Relaxed structures from a DFT study of interstitial Na at the threading edge (a-type) dislocation in GaN (P63mc)

They can include metastable forms and reference structures, such as a clean host or a free molecule. Learned potentials proposed many of the starting structures, and made any amorphous part.

The defect in the dipole's cell (Ga340N340Na, charge +1), relaxed in r2SCAN:
681
Lattice="27.1075 0 -0.0001 1.6682 27.6389 -0.0003 0 0 10.3674" pbc="T T T"
Ga 19.43 0.197 0.002
Ga 22.794 0.186 0.004
Ga 16.012 0.384 0
Ga 26.21 0.36 0.006
Ga 2.514 0.55 0.004
Ga 5.906 0.709 0.001
Ga 9.257 0.715 -0.001
Ga 24.444 2.941 0
Ga 0.713 3.093 0.001
Ga 4.131 3.294 0
Ga 7.589 3.477 -0.001
Ga 24.293 8.4 -0.001
Ga 27.405 8.51 0
Ga 22.711 11.15 0.001
Ga 25.774 11.23 0.003
Ga 21.184 13.916 -0.001
Ga 24.236 13.94 0.006
Ga 27.232 14.155 0.002
Ga 3.09 14.434 0
Ga 22.727 16.607 0.015
Ga 19.696 16.738 -0.001
Ga 25.693 16.856 0.007
Ga 1.55 17.146 0.007
Ga 4.578 17.331 0.002
Ga 24.096 19.547 0.001
Ga 18.406 19.783 0
Ga 27.028 19.857 0.02
Ga 2.973 20.047 0.008
Ga 6.079 20.152 0.003
Ga 20.154 22.688 0.029
Ga 4.389 22.848 0.003
Ga 7.615 22.917 0
Ga 22.782 25.04 0.019
Ga 19.223 25.312 0.009
Ga 26.286 25.261 0.018
Ga 2.586 25.458 0.007
Ga 5.935 25.6 0.003
Ga 9.24 25.648 -0.001
Ga 21.261 19.148 0.108
Na 22.288 21.604 1.352
N 21.159 8.385 1.946
N 24.293 8.406 1.948
N 18.035 8.452 1.944
N 27.406 8.521 1.946
N 14.945 8.601 1.941
N 3.337 8.739 1.938
N 11.932 8.82 1.929
N 6.165 9.149 1.89
N 9.118 9.203 1.881
N 19.648 11.205 1.938
N 22.709 11.167 1.94
N 25.762 11.251 1.942
N 16.617 11.351 1.936
N 1.66 11.457 1.939
N 13.627 11.561 1.932
N 4.591 11.775 1.923
N 10.693 11.837 1.916
N 7.635 11.928 1.914
N 21.192 13.951 1.931
N 24.22 13.973 1.937
N 18.187 14.098 1.931
N 27.211 14.175 1.94
N 15.208 14.318 1.932
N 3.065 14.46 1.937
N 12.23 14.536 1.929
N 6.101 14.629 1.931
N 9.183 14.652 1.928
N 22.717 16.684 1.932
N 19.732 16.822 1.926
N 25.683 16.863 1.938
N 16.774 17.075 1.93
N 1.53 17.17 1.947
N 4.565 17.347 1.942
N 13.777 17.268 1.933
N 7.645 17.418 1.938
N 10.729 17.39 1.935
N 21.305 19.532 1.888
N 24.14 19.534 1.933
N 18.405 19.818 1.927
N 15.39 19.996 1.934
N 12.317 20.122 1.939
N 6.078 20.157 1.946
N 9.203 20.178 1.943
N 17.252 22.642 1.944
N 20.355 22.552 1.856
N 14.042 22.807 1.947
N 22.784 0.144 1.974
N 19.433 0.156 1.97
N 16.019 0.346 1.962
N 26.205 0.319 1.969
N 2.511 0.515 1.966
N 12.636 0.528 1.962
N 5.904 0.686 1.969
N 9.257 0.694 1.967
N 17.808 2.932 1.961
N 21.123 2.874 1.962
N 24.439 2.91 1.964
N 0.711 3.058 1.964
N 14.439 3.097 1.959
N 4.129 3.258 1.967
N 11.038 3.294 1.964
N 7.588 3.466 1.98
N 19.514 5.632 1.955
N 22.763 5.616 1.956
N 16.249 5.726 1.955
N 26.035 5.681 1.959
N 2.256 5.838 1.962
N 12.93 5.9 1.958
N 5.675 6.111 1.972
N 9.518 6.175 1.969
N 27.034 19.875 1.963
N 2.975 20.059 1.95
N 25.051 22.482 1.962
N 28.299 22.711 1.952
N 4.398 22.84 1.955
N 7.617 22.909 1.953
N 10.831 22.898 1.95
N 22.768 24.958 1.99
N 26.285 25.219 1.982
N 19.239 25.258 1.967
N 2.587 25.429 1.967
N 15.87 25.412 1.955
N 5.933 25.578 1.963
N 9.239 25.63 1.96
N 12.539 25.571 1.957
Ga 19.457 2.02 2.591
Ga 22.782 2.01 2.593
Ga 16.083 2.183 2.591
Ga 26.161 2.159 2.596
Ga 2.461 2.35 2.597
Ga 12.697 2.369 2.592
Ga 5.89 2.541 2.599
Ga 9.285 2.553 2.596
Ga 21.134 4.721 2.591
Ga 17.859 4.78 2.588
Ga 24.412 4.757 2.592
Ga 0.628 4.892 2.593
Ga 14.544 4.932 2.588
Ga 4.021 5.089 2.598
Ga 11.16 5.131 2.593
Ga 7.576 5.327 2.633
Ga 19.575 7.473 2.59
Ga 22.733 7.457 2.592
Ga 25.889 7.519 2.594
Ga 16.437 7.565 2.589
Ga 1.906 7.658 2.595
Ga 13.342 7.72 2.589
Ga 4.936 7.871 2.595
Ga 10.344 7.928 2.588
Ga 21.168 10.217 2.591
Ga 24.26 10.238 2.594
Ga 18.088 10.289 2.589
Ga 15.051 10.441 2.587
Ga 27.33 10.355 2.594
Ga 3.234 10.574 2.59
Ga 12.061 10.655 2.583
Ga 6.151 10.941 2.587
Ga 9.146 10.984 2.583
Ga 19.649 13.029 2.587
Ga 22.711 12.986 2.592
Ga 25.771 13.072 2.595
Ga 16.631 13.187 2.584
Ga 1.669 13.288 2.592
Ga 13.649 13.4 2.582
Ga 4.629 13.584 2.591
Ga 10.678 13.642 2.585
Ga 7.649 13.722 2.587
Ga 21.185 15.758 2.586
Ga 24.244 15.775 2.6
Ga 18.179 15.926 2.58
Ga 27.249 15.993 2.599
Ga 15.213 16.157 2.581
Ga 3.101 16.282 2.596
Ga 6.125 16.442 2.592
Ga 12.22 16.358 2.585
Ga 9.182 16.466 2.588
Ga 22.688 18.483 2.595
Ga 25.699 18.647 2.608
Ga 19.786 18.663 2.568
Ga 16.837 18.915 2.578
Ga 1.518 18.998 2.605
Ga 13.816 19.099 2.584
Ga 4.557 19.171 2.596
Ga 7.647 19.242 2.591
Ga 10.745 19.216 2.587
Ga 18.826 21.625 2.554
Ga 26.832 21.703 2.606
Ga 15.598 21.822 2.577
Ga 2.844 21.882 2.598
Ga 6.029 21.986 2.592
Ga 9.221 22.008 2.588
Ga 12.41 21.952 2.584
Ga 20.88 24.243 2.581
Ga 24.63 24.286 2.623
Ga 17.496 24.469 2.573
Ga 28.061 24.526 2.602
Ga 14.161 24.639 2.583
Ga 4.301 24.67 2.594
Ga 7.599 24.744 2.591
Ga 10.874 24.734 2.587
Ga 22.769 26.877 2.594
Ga 19.341 27.079 2.593
Ga 26.208 27.062 2.599
Ga 15.95 27.248 2.588
Ga 2.521 27.26 2.598
Ga 5.91 27.418 2.594
Ga 12.58 27.414 2.589
Ga 9.25 27.476 2.592
Ga 7.658 8.44 2.714
Ga 24.192 21.117 2.909
N 21.135 4.732 4.548
N 17.863 4.792 4.547
N 24.411 4.774 4.55
N 14.554 4.947 4.547
N 19.579 7.472 4.537
N 22.732 7.458 4.539
N 25.883 7.519 4.538
N 16.447 7.559 4.533
N 1.89 7.653 4.533
N 13.366 7.705 4.527
N 4.907 7.849 4.523
N 10.385 7.898 4.515
N 7.665 8.147 4.509
N 21.168 10.21 4.533
N 24.264 10.231 4.535
N 18.085 10.275 4.53
N 27.337 10.342 4.534
N 15.047 10.422 4.527
N 3.245 10.557 4.528
N 12.055 10.635 4.521
N 6.169 10.897 4.504
N 9.134 10.944 4.498
N 19.641 13.012 4.525
N 22.717 12.976 4.53
N 25.786 13.059 4.532
N 16.618 13.165 4.524
N 1.686 13.273 4.532
N 13.635 13.379 4.524
N 4.647 13.561 4.522
N 10.665 13.62 4.516
N 7.652 13.701 4.514
N 21.182 15.733 4.517
N 24.265 15.762 4.528
N 18.163 15.899 4.516
N 27.254 15.99 4.536
N 15.204 16.137 4.524
N 3.111 16.265 4.534
N 12.21 16.341 4.524
N 6.13 16.429 4.528
N 9.178 16.452 4.525
N 22.723 18.427 4.505
N 19.763 18.605 4.493
N 25.654 18.683 4.541
N 16.847 18.896 4.521
N 1.499 18.989 4.546
N 13.82 19.085 4.529
N 4.551 19.164 4.539
N 7.645 19.236 4.535
N 10.745 19.207 4.532
N 18.854 21.608 4.521
N 15.622 21.816 4.537
N 6.018 21.989 4.547
N 9.221 22.011 4.543
N 12.42 21.952 4.54
N 20.946 24.255 4.546
N 17.516 24.483 4.545
N 10.876 24.745 4.549
N 14.171 24.652 4.547
N 19.455 2.037 4.556
N 22.785 2.03 4.558
N 16.089 2.201 4.552
N 26.161 2.189 4.556
N 2.46 2.382 4.559
N 12.7 2.393 4.556
N 5.891 2.562 4.567
N 9.285 2.571 4.565
N 0.623 4.916 4.551
N 4.016 5.117 4.56
N 11.167 5.153 4.556
N 7.582 5.335 4.591
N 23.632 21.283 4.625
N 26.706 21.698 4.567
N 2.808 21.884 4.554
N 24.611 24.307 4.589
N 28.043 24.533 4.566
N 4.293 24.685 4.557
N 7.597 24.757 4.552
N 22.773 26.898 4.568
N 19.355 27.09 4.558
N 26.207 27.091 4.564
N 2.516 27.287 4.56
N 15.956 27.27 4.552
N 5.909 27.441 4.559
N 12.582 27.434 4.555
N 9.25 27.494 4.557
Ga 19.431 0.19 5.185
Ga 22.792 0.184 5.187
Ga 16.018 0.372 5.185
Ga 26.211 0.361 5.19
Ga 2.514 0.55 5.188
Ga 12.634 0.557 5.182
Ga 5.906 0.709 5.185
Ga 9.258 0.714 5.183
Ga 21.123 2.896 5.182
Ga 24.443 2.94 5.183
Ga 17.805 2.958 5.18
Ga 0.713 3.093 5.184
Ga 14.44 3.123 5.179
Ga 4.131 3.294 5.184
Ga 11.038 3.327 5.179
Ga 7.589 3.476 5.183
Ga 19.514 5.641 5.178
Ga 22.763 5.627 5.18
Ga 16.252 5.736 5.174
Ga 26.033 5.696 5.179
Ga 2.252 5.853 5.176
Ga 12.937 5.91 5.168
Ga 5.679 6.136 5.17
Ga 9.512 6.208 5.164
Ga 18.035 8.443 5.179
Ga 21.159 8.379 5.181
Ga 24.293 8.4 5.183
Ga 27.405 8.51 5.184
Ga 14.95 8.584 5.177
Ga 3.334 8.72 5.182
Ga 11.943 8.797 5.175
Ga 6.203 9.092 5.161
Ga 9.095 9.148 5.154
Ga 19.641 11.186 5.181
Ga 22.711 11.152 5.184
Ga 25.773 11.233 5.186
Ga 16.607 11.329 5.177
Ga 1.674 11.436 5.183
Ga 13.618 11.536 5.174
Ga 4.617 11.745 5.176
Ga 10.677 11.808 5.171
Ga 7.64 11.902 5.171
Ga 21.185 13.922 5.183
Ga 24.233 13.948 5.19
Ga 18.17 14.068 5.177
Ga 27.23 14.156 5.188
Ga 15.191 14.292 5.174
Ga 3.089 14.434 5.184
Ga 12.214 14.512 5.176
Ga 6.115 14.61 5.18
Ga 9.179 14.635 5.177
Ga 22.718 16.629 5.188
Ga 19.713 16.765 5.177
Ga 25.692 16.86 5.197
Ga 16.76 17.05 5.175
Ga 1.549 17.147 5.192
Ga 13.765 17.246 5.177
Ga 4.578 17.331 5.187
Ga 7.649 17.407 5.182
Ga 10.724 17.376 5.179
Ga 24.086 19.534 5.245
Ga 18.422 19.788 5.177
Ga 27.021 19.859 5.201
Ga 2.971 20.047 5.194
Ga 15.399 19.978 5.178
Ga 12.319 20.113 5.18
Ga 6.079 20.152 5.187
Ga 9.204 20.173 5.182
Ga 24.965 22.496 5.249
Ga 17.273 22.652 5.176
Ga 28.256 22.706 5.196
Ga 4.389 22.848 5.189
Ga 14.054 22.812 5.177
Ga 7.616 22.917 5.184
Ga 10.836 22.904 5.18
Ga 22.782 25.027 5.201
Ga 19.241 25.269 5.191
Ga 26.287 25.263 5.2
Ga 15.874 25.434 5.18
Ga 2.587 25.457 5.192
Ga 5.935 25.599 5.187
Ga 9.241 25.647 5.183
Ga 12.541 25.588 5.18
Ga 21.287 19.252 5.343
Ga 20.352 22.582 5.295
N 16.023 0.34 7.146
N 12.637 0.526 7.145
N 17.808 2.932 7.145
N 21.122 2.874 7.146
N 24.44 2.911 7.148
N 0.71 3.058 7.148
N 14.44 3.094 7.143
N 11.039 3.293 7.148
N 19.513 5.631 7.138
N 22.764 5.616 7.14
N 16.248 5.725 7.139
N 26.036 5.681 7.142
N 2.257 5.838 7.146
N 12.931 5.899 7.141
N 21.159 8.384 7.13
N 24.293 8.406 7.131
N 18.034 8.451 7.128
N 27.406 8.521 7.13
N 14.945 8.6 7.124
N 3.337 8.74 7.122
N 11.932 8.819 7.113
N 6.164 9.149 7.074
N 9.118 9.203 7.065
N 19.647 11.202 7.121
N 22.709 11.166 7.124
N 25.763 11.25 7.125
N 16.616 11.349 7.12
N 1.659 11.459 7.123
N 13.626 11.56 7.116
N 4.59 11.775 7.107
N 10.693 11.837 7.1
N 7.635 11.928 7.098
N 21.19 13.944 7.115
N 24.222 13.97 7.12
N 18.185 14.093 7.114
N 27.209 14.181 7.125
N 15.207 14.317 7.116
N 3.064 14.461 7.121
N 12.23 14.536 7.112
N 6.101 14.629 7.115
N 9.182 14.652 7.112
N 22.714 16.662 7.106
N 19.728 16.809 7.105
N 25.675 16.882 7.129
N 16.772 17.074 7.115
N 1.528 17.173 7.131
N 4.564 17.348 7.126
N 13.776 17.268 7.117
N 7.644 17.419 7.122
N 10.729 17.39 7.119
N 21.305 19.53 7.138
N 24.113 19.533 7.147
N 18.404 19.811 7.103
N 27.022 19.876 7.14
N 15.39 19.995 7.117
N 2.968 20.058 7.134
N 12.316 20.122 7.123
N 6.075 20.157 7.13
N 9.202 20.178 7.127
N 20.473 22.479 7.12
N 17.274 22.637 7.124
N 28.253 22.693 7.148
N 4.385 22.837 7.141
N 14.048 22.805 7.129
N 7.613 22.908 7.137
N 10.832 22.897 7.134
N 19.256 25.234 7.148
N 15.877 25.407 7.141
N 5.93 25.576 7.147
N 9.239 25.629 7.144
N 12.541 25.569 7.141
N 22.785 0.148 7.157
N 19.433 0.159 7.154
N 26.204 0.318 7.153
N 2.509 0.513 7.15
N 5.903 0.685 7.153
N 9.257 0.693 7.151
N 4.129 3.257 7.151
N 7.588 3.466 7.163
N 5.675 6.111 7.156
N 9.518 6.175 7.152
N 24.986 22.478 7.189
N 22.773 24.982 7.175
N 26.277 25.216 7.165
N 2.58 25.423 7.151
Ga 19.775 18.647 7.744
Ga 18.857 21.613 7.715
Ga 19.455 2.021 7.774
Ga 22.783 2.011 7.776
Ga 16.084 2.179 7.773
Ga 26.161 2.159 7.779
Ga 2.461 2.349 7.781
Ga 12.698 2.367 7.775
Ga 5.889 2.54 7.782
Ga 9.286 2.552 7.78
Ga 21.134 4.722 7.774
Ga 17.858 4.78 7.772
Ga 24.412 4.757 7.775
Ga 0.629 4.892 7.777
Ga 14.544 4.931 7.771
Ga 4.021 5.088 7.782
Ga 11.16 5.13 7.776
Ga 7.576 5.327 7.817
Ga 19.575 7.473 7.774
Ga 22.733 7.456 7.776
Ga 25.889 7.519 7.777
Ga 16.436 7.565 7.773
Ga 1.906 7.658 7.779
Ga 13.342 7.719 7.772
Ga 4.936 7.872 7.778
Ga 10.344 7.928 7.772
Ga 21.168 10.216 7.775
Ga 24.261 10.237 7.777
Ga 18.087 10.287 7.773
Ga 15.05 10.44 7.77
Ga 27.33 10.355 7.778
Ga 3.233 10.575 7.774
Ga 12.06 10.655 7.766
Ga 6.15 10.941 7.77
Ga 9.145 10.984 7.766
Ga 19.647 13.025 7.77
Ga 22.712 12.984 7.775
Ga 25.772 13.071 7.778
Ga 16.629 13.184 7.767
Ga 1.667 13.292 7.775
Ga 13.648 13.4 7.766
Ga 4.628 13.585 7.774
Ga 10.678 13.642 7.769
Ga 7.648 13.722 7.771
Ga 21.181 15.749 7.768
Ga 24.247 15.773 7.779
Ga 18.176 15.92 7.76
Ga 27.241 16.003 7.781
Ga 15.211 16.157 7.765
Ga 3.098 16.283 7.779
Ga 6.123 16.443 7.775
Ga 12.219 16.359 7.769
Ga 9.181 16.466 7.772
Ga 22.682 18.449 7.774
Ga 25.678 18.682 7.802
Ga 16.837 18.916 7.762
Ga 1.505 19.002 7.785
Ga 13.816 19.1 7.767
Ga 4.552 19.173 7.779
Ga 7.645 19.243 7.774
Ga 10.745 19.216 7.77
Ga 26.743 21.685 7.795
Ga 15.61 21.822 7.751
Ga 2.819 21.88 7.778
Ga 6.022 21.985 7.774
Ga 9.22 22.008 7.771
Ga 12.413 21.952 7.765
Ga 20.924 24.216 7.752
Ga 24.61 24.296 7.807
Ga 17.509 24.463 7.755
Ga 28.049 24.516 7.784
Ga 14.165 24.637 7.765
Ga 4.297 24.667 7.778
Ga 7.598 24.743 7.774
Ga 10.874 24.733 7.771
Ga 22.768 26.885 7.775
Ga 19.347 27.064 7.765
Ga 26.206 27.06 7.782
Ga 15.953 27.244 7.77
Ga 2.518 27.255 7.781
Ga 5.908 27.417 7.778
Ga 12.581 27.413 7.772
Ga 9.249 27.475 7.775
Ga 7.658 8.44 7.898
Ga 23.772 21.21 7.922
N 19.455 2.041 9.74
N 22.786 2.032 9.742
N 16.086 2.209 9.734
N 26.161 2.189 9.74
N 2.46 2.382 9.743
N 12.699 2.395 9.739
N 9.285 2.572 9.749
N 21.135 4.734 9.732
N 17.862 4.794 9.731
N 24.411 4.774 9.733
N 0.623 4.915 9.735
N 14.553 4.95 9.73
N 4.016 5.117 9.743
N 11.167 5.154 9.739
N 19.579 7.472 9.721
N 22.732 7.458 9.723
N 25.883 7.519 9.722
N 16.447 7.559 9.717
N 1.89 7.652 9.717
N 13.365 7.705 9.71
N 4.907 7.848 9.706
N 10.385 7.898 9.699
N 7.665 8.147 9.692
N 21.168 10.209 9.717
N 24.265 10.23 9.718
N 18.084 10.274 9.714
N 27.338 10.341 9.717
N 15.045 10.42 9.711
N 3.245 10.556 9.712
N 12.055 10.635 9.705
N 6.169 10.896 9.688
N 9.134 10.944 9.681
N 19.639 13.009 9.709
N 22.717 12.973 9.713
N 25.789 13.056 9.715
N 16.613 13.16 9.707
N 1.687 13.273 9.715
N 13.633 13.378 9.707
N 4.647 13.561 9.706
N 10.664 13.619 9.7
N 7.651 13.701 9.698
N 21.181 15.73 9.703
N 24.269 15.751 9.709
N 18.15 15.886 9.698
N 27.256 15.989 9.718
N 15.198 16.135 9.707
N 3.112 16.265 9.717
N 12.207 16.34 9.708
N 6.13 16.428 9.711
N 9.177 16.452 9.708
N 22.743 18.394 9.685
N 19.714 18.571 9.668
N 25.665 18.682 9.73
N 16.835 18.895 9.706
N 1.502 18.988 9.729
N 13.812 19.083 9.712
N 4.551 19.163 9.723
N 7.644 19.235 9.719
N 10.742 19.206 9.715
N 18.776 21.598 9.68
N 15.595 21.815 9.715
N 2.809 21.883 9.735
N 6.017 21.989 9.73
N 9.218 22.011 9.726
N 12.411 21.952 9.722
N 20.924 24.298 9.72
N 17.511 24.484 9.733
N 28.041 24.534 9.749
N 4.292 24.685 9.74
N 10.875 24.746 9.732
N 14.167 24.653 9.73
N 7.596 24.757 9.735
N 19.348 27.112 9.733
N 26.206 27.09 9.748
N 2.516 27.287 9.743
N 15.954 27.274 9.735
N 5.908 27.441 9.743
N 12.58 27.435 9.738
N 9.249 27.495 9.741
N 5.89 2.562 9.751
N 7.582 5.335 9.774
N 23.584 21.295 9.769
N 26.713 21.688 9.752
N 24.608 24.306 9.776
N 22.772 26.904 9.753
Ga 9.511 6.209 10.348
Ga 6.203 9.092 10.345
Ga 9.095 9.148 10.338
Ga 12.632 0.559 10.365
Ga 21.123 2.898 10.366
Ga 17.805 2.96 10.364
Ga 14.438 3.127 10.363
Ga 11.037 3.328 10.362
Ga 19.514 5.642 10.362
Ga 22.763 5.627 10.364
Ga 16.251 5.736 10.358
Ga 26.034 5.695 10.363
Ga 2.252 5.853 10.359
Ga 12.936 5.911 10.352
Ga 5.679 6.136 10.354
Ga 18.035 8.442 10.363
Ga 21.159 8.379 10.365
Ga 14.949 8.584 10.361
Ga 3.334 8.72 10.366
Ga 11.943 8.797 10.359
Ga 19.641 11.184 10.365
Ga 16.605 11.326 10.361
Ga 1.675 11.436 10.366
Ga 13.617 11.536 10.358
Ga 4.617 11.745 10.36
Ga 10.676 11.808 10.355
Ga 7.64 11.902 10.355
Ga 18.164 14.059 10.362
Ga 15.189 14.29 10.358
Ga 12.213 14.512 10.359
Ga 6.115 14.61 10.363
Ga 9.179 14.634 10.36
Ga 16.754 17.047 10.357
Ga 13.762 17.245 10.361
Ga 7.648 17.406 10.365
Ga 10.722 17.375 10.363
Ga 15.387 19.977 10.361
Ga 12.315 20.113 10.363
Ga 9.202 20.173 10.366
Ga 24.987 22.47 10.361
Ga 17.221 22.653 10.361
Ga 28.261 22.706 10.366
Ga 14.039 22.813 10.361
Ga 10.831 22.904 10.364
Ga 15.866 25.44 10.363
Ga 12.538 25.59 10.364
